Calculated properties

Crystal  Symmetry  Case  Theory  Remark  Result  experiment
trigonal Hg6 S2 Se1 Te3  P31m  -1.5% equibiaxial strain in (10-10)  PET-OMAD-S+D3(BJ) (machine-learned potential)  -  strain energy 1.897 meV atom⁻¹; ⟨σ<sub>∥</sub>⟩ (tension positive) -0.592 GPa  -
double perovskite Ba2CoWO6  -  ε_biax = +0.75% in the (001) plane  r²SCAN+rVV10  doubtful: the cells may be in different spin or electronic states, so their differences needn't come from the stated change  mean density of states in a window of roughly ±0.2 eV centred on E<sub>F</sub> 0.301 states/eV per atom  -
BaCdF4  R-3m  -  PET-MAD-S 1.6 (machine-learned potential)  -  average volume per atom 16.2 Å³/atom  -
RuCuAl4  P4/nmm  -2% biaxial strain in the (001) plane  PET-OMat-S (machine-learned potential)  -  average volume per atom 16.3 Å³/atom  -
hexagonal BaS (barium sulfide)  P6<sub>3</sub>/mmc  under uniaxial strain of +2.4% in the [1-100] direction  r2SCAN  -  strain energy 3.074 meV atom⁻¹; uniaxial stress (+ tensile, − compressive) 1.345 GPa  -
monoclinic K1 La1 S4 Si1  P2<sub>1</sub>/m  under uniaxial strain of -0.5% in the [100] direction  HSE06@PBE  -  computed smallest valence-to-conduction band gap at the same k-point 3.860 eV  -
rutile titanium dioxide  P4<sub>2</sub>/mnm  -  PET-MAD-S 1.6 (machine-learned potential)  -  lowest optical-branch frequency at the BZ center (negative for an imaginary mode) -114.9 cm⁻¹  -
rhombohedral Ba1 N2 Ni2 O8  R-3  -  PBEsol  -  maximum site-projected spin moment 1.451 μ_B  -
PbReSe4  P3m1  at 0.5 GPa  PBE  -  total magnetic moment per atom 0.13 μB per atom  -
Ti2NbVO8  Cmm2  at 6 GPa  MACE-MPA-0 (machine-learned potential)  -  average volume per atom 10.9 Å³/atom  -
rhombohedral Bi1 Li2 Nb1 O6  R3  -  mBJ  -  computed smallest valence-to-conduction band gap at the same k-point 2.694 eV  -
trigonal Pt1 Se6 Sn1 V1  P3m1  -  HSEsol  -  total magnetic moment per atom 0.15 μB per atom  -
Ni3Te2  P21/m  +0.5% biaxial strain in the (001) plane  rSCAN  -  mean density of states in a window of roughly ±0.2 eV centred on E<sub>F</sub> 0.765 states/eV per atom  -
rhombohedral ordered Sc<sub>0.5</sub>Al<sub>0.5</sub>N  R-3m  -  PBEsol  without LO-TO splitting  top zone-centre optical mode 681 cm⁻¹  -
orthorhombic ordered NiP<sub>0.5</sub>As<sub>0.5</sub>  Amm2  Amm2 ordered phase, 61% dissimilar pairs  r2SCAN  -  mean density of states in a window of roughly ±0.4 eV centred on E<sub>F</sub> 0.464 states/eV per atom  -
L12-ordered AgAu<sub>3</sub>  -  +1.5% equibiaxial strain in (001)  EAM (force field)  -  strain energy 1.917 meV atom⁻¹; ⟨σ<sub>∥</sub>⟩ (tension positive) 1.156 GPa  -
orthorhombic ordered WS<sub>1.5</sub>Se<sub>0.5</sub>  Pmm2  under uniaxial strain of +1% in the [001] direction  PET-OMAD-S+D3(BJ) (machine-learned potential)  without LO-TO splitting  top zone-centre optical mode 428 cm⁻¹  -
ordered GeSe<sub>0.5</sub>Te<sub>0.5</sub>  -  2D sheet, in-plane uniaxial ε = +2%, ⊥ shortest lattice translation, other dimensions kept constant  LDA+SOC  doubtful  average electron effective mass 0.63 m₀  -
rhombohedral Bi2 Fe1 O6 Ru1  R3  under uniaxial strain of +3% in the [0001] direction  SevenNet-l3i5 (machine-learned potential)  -  average volume per atom 13.0 Å³/atom  -
zinc-blende silicon carbide  -  +1.5% equibiaxial strain in (111)  PBE  -  average electron effective mass 0.30 m₀  unstrained SiC (zincblende, F-43m): electron mass 0.31 m_e
famatinite Cu<sub>3</sub>SbS<sub>4</sub>  I-42m  +1.5% equibiaxial strain in (100)  r2SCAN  -  mean density of states in a window of roughly ±0.2 eV centred on E<sub>F</sub> 0.151 states/eV per atom; strain energy 2.082 meV atom⁻¹; ⟨σ<sub>∥</sub>⟩ (tension positive) 1.216 GPa  -
trigonal ordered W<sub>0.5</sub>Mo<sub>0.5</sub>S<sub>1.5</sub>Se<sub>0.5</sub>  P3m1  -  rVV10  -  formation energy -0.82 eV/atom  -
monoclinic C1 N3 Nb1 W3  Cm  -  PBEsol  -  mean density of states in a window of roughly ±0.2 eV centred on E<sub>F</sub> 0.500 states/eV per atom  -
Y2BiO2  I4/mmm  -  PBE  -  average volume per atom 20.5 Å³/atom  -
monoclinic ordered GeS<sub>0.25</sub>Se<sub>0.5</sub>Te<sub>0.25</sub>  Pm  +1% equibiaxial strain in (001)  rev-vdW-DF2  -  unit-cell parameter a 4.495 angstrom; unit-cell parameter b 3.958 angstrom; lattice parameter c 11.02 angstrom; calculated density 5.152 g/cc; average nearest-neighbor distance 2.561 angstrom; shortest bond length from Ge to its first coordination sphere 2.410 angstrom  -
tetragonal O9 Pb1 Sr2 Ti3  P4/mmm  at 4 GPa  PBE  -  average electron effective mass 0.61 m₀  -
monoclinic ordered AlP<sub>0.25</sub>As<sub>0.75</sub>  Cc  -  PET-OMAD-S (machine-learned potential)  -  B<sub>0</sub> 71 GPa  -
antifluorite potassium oxide  Fm-3m  -  PBE  -  computed E<sub>g</sub> 1.73 eV  -
monoclinic Ag2 Lu1 Ni1 O4  C2/m  -  SevenNet-0 (machine-learned potential)  without LO-TO splitting  top zone-centre optical mode 605 cm⁻¹  -
rhombohedral Al1 In1 O3  R32  -  SevenNet-0 (machine-learned potential)  -  elastic constant C<sub>44</sub> 68.55 GPa; ν<sub>VRH</sub> 0.317; speed of sound (longitudinal, polycrystalline) 6.948 km/s; v<sub>t</sub> (polycrystal) 3.595 km/s; Debye temperature Θ<sub>D</sub> from the average sound velocity 540.1 K  -
PbSi2  P3m1  -  LAK  -  average volume per atom 27.2 Å³/atom  -
cubic Mn2 Ni1 Te4  Fd-3m  -  PBE  doubtful  computed E<sub>g</sub> 0.00 eV  -